DFT results

* ordered PtGe0.4Si0.6 (C2/m): DFT (r2SCAN) calculated band gap 0.00 eV
* ZrSi3Ge4 (P3m1): PET-MAD-S 1.6 (machine-learned potential) (remark: without LO-TO splitting) highest-frequency Γ mode without LO–TO splitting 475 cm-1
* PtPdGe2 (Pmn21), at 2.5 GPa: DFT (PBE) longest Pd–X distance (X = first-shell neighbor) 2.994 Å, dilatation ΔV/V -1.767 %
* NaNO3 (R3m): DFT (PBE) calculated band gap 2.59 eV
* ordered Ta0.5Nb0.5WSe4 (Pmm2), (010) biaxial strain, ε = -3.6%: r2SCAN+D3(BJ) longest Ta–X distance (X = first-shell neighbor) 2.554 Å, strain component in the direction normal to (010) 1.355 %
* MoZrN2 (P-6m2): DFT (PBE) (remark: doubtful) ⟨v_F⟩ 2.637 10⁵ m/s
* ScGaAlInO6 (R3): DFT (LDA) lattice parameter along the a axis 5.114 Å, c 13.60 Å, density 5.702 g cm⁻³, mean nearest-neighbour distance 1.945 Å, shortest O–X distance (X in the first shell) 1.899 Å, longest O–X distance (X = first-shell neighbor) 2.268 Å
* Lu2AuAlSe5 (P3m1): rev-vdW-DF2 DOS within ~0.2 eV of E_F 0.162 states/eV per atom
* MnZnTiO4 (Imma): DFT (PBE) DOS within ~0.4 eV of E_F 0.319 states/eV per atom, spin polarization P close to the Fermi level 47.55 %, max. atomic spin moment m_s 3.836 Bohr magnetons
* TaSbMo2O11 (R3m): PBE+D3(BJ) atomic volume 15.5 Å^3/atom
* ordered Ga0.75Al0.25P0.75As0.25 (Cm), (010) biaxial strain, ε = +3%: DFT (PBEsol) atomic volume 21.7 Å^3/atom
* Sc2Ta2Al3 (P6/mmm), (0001) biaxial strain, ε = -1%: DFT (PBEsol) lattice parameter along the a axis 5.178 Å, c 5.288 Å, density 7.206 g cm⁻³, mean nearest-neighbour distance 2.685 Å, shortest Ta–X distance (X in the first shell) 2.525 Å, longest Ta–X distance (X = first-shell neighbor) 3.245 Å